Calculated properties

compound; symmetry; theory; remark; result
ZrRuRhZn; Pmmm; r²SCAN; metallic, and in good metals electrons carry most of the heat; "electronic thermal conductivity from the Wiedemann–Franz law at 300 K 41 W/m-K; B/G ratio 2.48; longitudinal wave speed cL 5.47 km/s; transverse elastic wave velocity vt 2.80 km/s; Debye-averaged speed of sound 3.14 km/s; Debye temperature (ΘD) 378 K; κph,min 1.0 W/m-K"
La2Ir3Sn5; Cmc21; r²SCAN; -; "Ir–Sn nearest-neighbor distance 2.65 Å; La–Ir nearest-neighbor distance 2.89 Å; La–Sn nearest-neighbor distance 3.23 Å"
GaNiPd14; Amm2, #38; r²SCAN; -; D(EF) 1.08 per eV per atom
Cs2Mg(SCN)4·2H2O; C2/c; r2SCAN+rVV10; -; "EFG Vzz (Cs) 3.83 ×10²¹ V/m²; cesium electric field gradient (EFG) asymmetry parameter 0.58; Cs quadrupolar coupling constant CQ (absolute value) 0.318 MHz; max. NQR freq. (Cs) 0.066 MHz; EFG Vzz (Mg) -0.89 ×10²¹ V/m²; magnesium electric field gradient (EFG) asymmetry parameter 0.63"